## tetragonal Mn₂Co(001) surface in I4₁/amd, #141, slab thickness = 5.2 Å
HSE06 results
remark: not the ground state
total magnetic moment per atom: 3.27 μB per atom

## tetragonal Ti₃FeCo₂ in P4/mmm, #123
PBEsol results
total magnetic moment per atom: 0.25 μB per atom

## monoclinic BaCaFeN₂(010) surface in C2/m, #12, slab thickness = 4.9 Å
HSE06 results
remark: not the ground state
total magnetic moment per atom: 0.60 μB per atom

## RuCu, (112̄0)-cut slab, roughly 8 Å in thickness, outermost Ru sites occupied by Co
r2SCAN results
total magnetic moment per atom: 0.66 μB per atom

## RbEuS2 in R-3m
TM results
total magnetic moment per atom: 1.50 μB per atom

## Au₄AgSn, (010)-cut slab, ≈13-Å-thick layer with the outermost Au substituted by Co, indices in the ordered crystal's lattice basis
HSE06 results
total magnetic moment per atom: 0.44 μB per atom

## D03 Fe₃Ge(110) surface, slab thickness = 4.0 Å
PBEsol results
total magnetic moment per atom: 1.74 μB per atom

## tetragonal MnFeAl₄(101) surface in P4/mmm, #123, slab thickness = 11.3 Å
PBEsol results
remark: doubtful
total magnetic moment per atom: 0.18 μB per atom

## hexagonal Gd₃Ag₃Si₂Ge in P6̄2m, #189
HSE06 results
total magnetic moment per atom: 2.35 μB per atom

## tetragonal CeCoSb₂(100) surface in P4/nmm, #129, slab thickness = 8.6 Å
PBEsol results
total magnetic moment per atom: 0.00 μB per atom

## Mn₂Ge, (101̄0)-cut slab, roughly 14 Å in thickness, outermost Mn sites occupied by Ti
BEEF-vdW results
total magnetic moment per atom: 1.27 μB per atom

## tetragonal IrCo(001) surface in I4₁/amd, #141, slab thickness = 9.3 Å
PBEsol results
remark: doubtful
total magnetic moment per atom: 0.29 μB per atom

## cubic Cs₂MnCl₆(110) surface in Fm3̄m, #225, slab thickness = 10.7 Å
PBEsol results
total magnetic moment per atom: 0.33 μB per atom

## FeNiSe4 in P21/c, (001) surface, 11.5 Å film
LDA results
total magnetic moment per atom: 0.04 μB per atom

## Fe7InCN in F-43m
BEEF-vdW results
total magnetic moment per atom: 1.56 μB per atom

## tetragonal SrMnPdAs₂ in I4̄m2, #119
optB86b-vdW results
total magnetic moment per atom: 0.66 μB per atom

## hexagonal Fe₂Ge(101̄0) surface in P6̄2m, #189, slab thickness = 17.1 Å
PBEsol results
total magnetic moment per atom: 1.41 μB per atom

## rhombohedral Pt₃Ni₄(112̄0) surface in R3m, #160, slab thickness = 6.6 Å
WC results
total magnetic moment per atom: 0.56 μB per atom

## rhombohedral RhCoPt₂ in R3̄m, #166
PBEsol results
total magnetic moment per atom: 0.55 μB per atom

## orthorhombic CoC₄N₂H₄Cl₂ in Cmmm, #65, two-dimensional (2D) nanosheet, 1-layer-thick film
HSE06 results
total magnetic moment per atom: 0.23 μB per atom

## tetragonal Rb₂NiBr₅(100) surface in I4mm, #107, slab thickness = 14.9 Å
HSE06 results
total magnetic moment per atom: 0.12 μB per atom

## cubic TaMnCo₂(110) surface in Fm3̄m, #225, slab thickness = 6.2 Å
PBEsol results
total magnetic moment per atom: 1.05 μB per atom

## monoclinic NiAu₂Ag₃Pd₆In₃ in Cm, #8
r2SCAN results
remark: doubtful: the run may have ended in a false, metastable or unconverged electronic or spin state
total magnetic moment per atom: 0.07 μB per atom

## monoclinic Ba₂CoB₂O₆(100) surface in C2/m, #12, slab thickness = 12.5 Å
TASK results
remark: not the ground state
total magnetic moment per atom: 0.27 μB per atom

## Ni4Au3 in I4/mmm, (100) surface, 5.5 Å film
BEEF-vdW results
total magnetic moment per atom: 0.37 μB per atom

## tetragonal Fr₂MoOCl₅(100) surface in I4mm, #107, slab thickness = 7.3 Å
PBEsol results
total magnetic moment per atom: 0.11 μB per atom

## Fe₂PdNi₆, (001)-cut slab, ≈7-Å-thick layer with the outermost Ni substituted by Mn, indices in the ordered crystal's lattice basis
PBEsol results
total magnetic moment per atom: 1.82 μB per atom

## MgMnGe in P4/nmm
r2SCAN results
total magnetic moment per atom: 0.87 μB per atom

## Pd3Ni, (0001) film, about 9 Å thick
r2SCAN results
total magnetic moment per atom: 0.49 μB per atom

## CaMnCl4 in P2/m, sheet, 2 layers
rVV10 results
total magnetic moment per atom: 0.83 μB per atom

## Cr2GaC in R-3m, (11-20) surface, 4.3 Å film
r2SCAN results
total magnetic moment per atom: 0.84 μB per atom

## tetragonal LaMnRuP₂(100) surface in I4̄m2, #119, slab thickness = 6.0 Å
PBEsol results
remark: doubtful
total magnetic moment per atom: 0.20 μB per atom